DFT results

| Crystal | System | Method | Remark | Result |
|---|---|---|---|---|
| substitutional W on Si sites at the (131) twin boundary of C54-TiSi2 | area per solute 0.73 nm², axis convention a < b < c | RPBE | not checked against measurements | lowest segregation energy, referenced to a substitutional site in bulk TiSi2 (negative values favour segregation) -0.82 eV |
| Al replacing Ti at the bcc Ta(110)/C54 TiSi2(001) coincidence interface | substituting on the most open Ti site, one solute atom per 1.18 nm², matched at 6:15 surface cells, rotated by 10.7°, Ta strained by 1.6% and 0.2%, with a the shortest axis and c the longest | DFT-r2SCAN | not checked against measurements; an idealized interface, with no sites tried inside the Ta | segregation energy E_seg (zero: solute substituting in bulk TiSi2, negative: bound) -1.95 eV |
| Si→Cl substitution at the coincident-site-lattice interface of C54 TiSi2(001) and TiN(111) with N termination | 1 solute atom/1.38 nm², supercell matching 7:19 surface cells, rotation θ = 4.2°, ε(TiN) = -3.1%, -3.6%, with a < b < c | DFT-PBEsol | not checked against measurements; an idealized interface, with no sites tried inside the TiN; may depend strongly on the coverage | lowest segregation energy, referenced to a substitutional site in bulk TiSi2 (negative values favour segregation) -1.62 eV |